At the rev-vdW-DF2 level, Ni(dmap)2 adsorbed on Al-terminated NiAl(100) (dmap: 1-dimethylamino-2-propoxide) (remark: a bond is so stretched that an adsorbate may be little more than its pieces) shows a ΔZPVE on adsorption of -0.01 eV, a net Bader charge of the adsorbate of -2.88 e, a work function change upon adsorption at one adsorbate per 1.49 nm² of -1.52 eV and a highest harmonic vibrational frequency of the adsorbate of 3093 cm-1. According to rev-vdW-DF2, Al(iPr-amd)Cl2 adsorbed on Al-terminated Ni2Al3(10-11) (iPr-amd: N,N'-diisopropylacetamidinate) (remark: some starts fell apart, so it may be short-lived) has a ΔZPVE on adsorption of -0.03 eV, a net Bader charge of the adsorbate of -1.77 e, a work function change upon adsorption at one adsorbate per 1.93 nm² of -0.07 eV and a highest harmonic vibrational frequency of the adsorbate of 3063 cm-1. According to rev-vdW-DF2, Al(Me-amd)Cl2 adsorbed on Al/Cu-terminated η2-CuAl(001) (axes b < c < a) (Me-amd: N,N'-dimethylacetamidinate) has a ΔZPVE on adsorption of 0.05 eV, a net Bader charge of the adsorbate of -0.47 e, a work function change upon adsorption at one adsorbate per 1.23 nm² of -0.81 eV and a highest harmonic vibrational frequency of the adsorbate of 3076 cm-1.